First-principles data

Within PET-OMat-S (machine-learned potential), GeSc2SeTe3 in Imm2 is found to have a lowest optical phonon frequency at Γ (imaginary shown as negative) of -101.9 cm^-1. Within AM05, KCdSb in P4/nmm, no. 129 (+0.75% [110] uniaxial strain) (remark: doubtful) is found to have a lowest optical phonon frequency at Γ (imaginary shown as negative) of 36.75 cm^-1. Within DFT (PBEsol), Zn2SeTe in R3m (+1% biaxial strain in the (0001) plane) is found to have a lowest optical phonon frequency at Γ (imaginary shown as negative) of 44.44 cm^-1. Mg2PI in P3m1, no. 156 was studied in DFT-LDA, where its lowest optical phonon frequency at Γ (imaginary shown as negative) equals 51.25 cm^-1. In2Ga3As5 in R3m (on the lattice of In2Ga3P5) was studied in PET-OMat-S (machine-learned potential), where its lowest optical phonon frequency at Γ (imaginary shown as negative) equals 11.33 cm^-1. MgPbSSe in R3m, no. 160 was studied in AM05, where its lowest optical phonon frequency at Γ (imaginary shown as negative) equals 75.17 cm^-1. Within DFT-LDA, KRbAu2 in Fm-3m, no. 225 (biaxially strained by -2.4% in the (001) plane) is found to have a lowest optical phonon frequency at Γ (imaginary shown as negative) of 32.67 cm^-1. Within DFT (PBEsol), AlGaPAs in Pmc21 (at 1.5 GPa) is found to have a lowest optical phonon frequency at Γ (imaginary shown as negative) of 65.92 cm^-1. Within DFT (PBEsol), BaSrTa2O6 in Fm-3m, no. 225 is found to have a lowest optical phonon frequency at Γ (imaginary shown as negative) of 86.10 cm^-1. Within optB88-vdW, HgZn4As3 in P4/mmm, no. 123 is found to have a lowest optical phonon frequency at Γ (imaginary shown as negative) of 34.16 cm^-1. Within DFT (PBE), HfTaC in P3m1 is found to have a lowest optical phonon frequency at Γ (imaginary shown as negative) of 110.5 cm^-1. As measured, unstrained BeO (P63mc) has an electronic permittivity of 2.93 (infrared Lorentz oscillator parameter). Within DFT (PBEsol), α-beryllium oxide (+1.6% axial strain along [0001] at fixed cross-section) is found to have a lowest optical phonon frequency at Γ (imaginary shown as negative) of 319.6 cm^-1 and a direction-averaged optical dielectric constant of 3.131. Li3Ag3PAs in P3m1, no. 156 was studied in MACE-MPA-0 (machine-learned potential), where its lowest optical phonon frequency at Γ (imaginary shown as negative) equals 45.50 cm^-1. Within DFT (PBEsol), GaAl6P7 in R3m, no. 160 is found to have a lowest optical phonon frequency at Γ (imaginary shown as negative) of 50.72 cm^-1. Within SevenNet-0 (machine-learned potential), K3NaW2O6 in P-3, no. 147 is found to have a lowest optical phonon frequency at Γ (imaginary shown as negative) of 28.06 cm^-1. Within MACE-MPA-0 (machine-learned potential), titanium orthosilicate in F-43m, no. 216 is found to have a lowest optical phonon frequency at Γ (imaginary shown as negative) of -57.95 cm^-1.